formula, theory, result
"P-3m1 MgCl2(0001) on P21 Te2O5(100), fit 3", r2SCAN+rVV10 with HSE06 band edges, barrier height for holes going from MgCl2 to Te2O5 0.629 eV; barrier height for electrons going from Te2O5 to MgCl2 4.30 eV
"R-3 calcium stannate (0001)/P6_3mc beryllium oxide (0001)B interface, fit 2", r2SCAN+rVV10 with HSE06 band edges, barrier height for holes going from CaSnO3 to BeO 0.678 eV; barrier height for electrons going from BeO to CaSnO3 -4.11 eV